Calculated properties

| Compound | Space group | System | Functional | Result |
|---|---|---|---|---|
| ordered Hf₀.₅Zr₀.₅Ge₀.₅Si₀.₅O₄ | I4̄, tetragonal | +1.5% axial strain in the [100] direction | GGA-PBE | average volume per atom 10.4 A^3/atom |
| ordered Sc₀.₅Ga₀.₅N | P4/mmm, tetragonal | - | GGA-PBE | average volume per atom 10.8 A^3/atom |
| Sn₂Cu₃Au₃ | Amm2, orthorhombic | +4.5% axial strain in the [100] direction | LDA | DOS near EF (about ±0.2 eV) 0.271 states/eV per atom |
| ordered Mg₀.₅Cd₀.₅Ga₂O₄ | F4̄3m, cubic | -1% axial strain in the [110] direction | GGA-PBEsol | average volume per atom 11.0 A^3/atom |